Task: estimate the PET-MAD (a learned potential) result for the (202̄1) ruthenium grain boundary containing a substitutional sulfur impurity at its compact site.
Answer: segregation energy per defect -0.16 eV, boundary energy 0.72 J/m² and excess volume 0.584 Å

Q: What does BEEF-vdW (Quantum ESPRESSO, free layers: 2, layers: 4) give for chemisorbed oxygen on Os(0001) with +0.5% lattice strain?
A: The O adsorption energy from 1/2 to 1 ML is -1.40 eV.

Task: estimate the r2SCAN result for a Σ13(510) grain boundary in Mo with O for its tight atom.
Answer: segregation energy per defect -1.62 eV, boundary energy 0.93 J/m² and excess volume 0.640 Å

Task: estimate the LDA (SIESTA, unrelaxed, basis: single-ζ polarised, mesh ang: 28, reach ang: 9, transmission mesh ang: 130) result for a Σ3 coincidence site lattice (CSL) boundary on the (111) plane of Mo.
Answer: specific resistance 0.743 fΩ m²

Q: What does the mean of r2SCAN and BEEF-vdW give for the O-covered Pt–Ir–Pt(111) surface under a strain of +2.5%?
A: The O adsorption energy at 1/4 ML is -1.13 eV, the O adsorption energy from 1/4 to 1/2 ML is -0.79 eV, the O adsorption energy from 1/2 to 1 ML is 0.04 eV, the upright O vibration at 1/4 ML is 394 cm⁻¹ and the energy of swapping the top two layers under oxygen is -0.14 eV/atom.

Task: estimate the PET-MAD (a learned potential, grain ang: 20, relaxed ang: 14) result for the Ru (101̄3) grain boundary with substitutional C at the loose site.
Answer: segregation energy per defect 1.65 eV, boundary energy 1.82 J/m² and excess volume 0.929 Å

Task: estimate the r2SCAN (VASP) result for oxygen on a monolayer of Pd on Pt(111), after 10 L of O2 at 450 K.
Answer: adsorption energy of the last O atoms -1.45 eV and mean O adsorption energy -1.44 eV

Q: What does r2SCAN (VASP) give for oxygen on Pt(111), after 1 L of O2 at 450 K?
A: The adsorption energy of the last O atoms is -1.20 eV and the mean O adsorption energy is -1.20 eV.

Q: What does ωB97M-V (PySCF) give for H3Si-OCF3?
A: The Si-O bond energy is 5.344 eV.

Task: estimate the r2SCAN result for a Σ5(310) grain boundary in Mo with S in hole 1 and S in hole 3.
Answer: segregation energy per defect -2.45 eV, boundary energy -3.15 J/m² and excess volume 1.89 Å

Q: What does HSE06 (VASP, on relaxed structures, mesh: 3, test path: True) give for the interfacial O-Si⁴⁺-O hop of Ge in Si(110)/SiO₂ (model D, site 9, θ(Si-O-Si) = 127°, 125°)?
A: The migration barrier is 1.09 eV.

Task: estimate the r2SCAN (VASP, relaxed, arrangements: 3, mesh: 3) result for B hopping along Si⁰-Si²⁺-O at a thick rough Si(001)/SiO2 interface, model C (entry 34: Si-Si 2.36 Å, Si-O-Si 138°).
Answer: energy change in the hop -1.39 eV